First-principles data

Calculations on an O atom (neighbours Ga at 1.83 Å (which has 4 O), Ga at 1.89 Å (5 O), Ga at 1.98 Å (5 O)) in amorphous Ga-Zn oxide (Ga:Zn = 5:1) (defect-free, quenched sample 1, rearranged to a lower form, 1 eV broadening, energy scale calibrated to ZnO's measured peak) with LAK with a full core hole on r²SCAN geometries (remark: such values missed their lab check; a learned potential made the glass) yield a rising-edge energy at 0.25 Mb in the O K-edge absorption spectrum of 533.04 eV, an O K-edge absorption centroid position in the 528–548 eV window of 538.90 eV, an oxygen K-edge absorption peak energy (1st of 2 peaks) of 536.6 eV and an absorption peak position E_peak at the O K edge (peak 2 of 2) of 540.7 eV.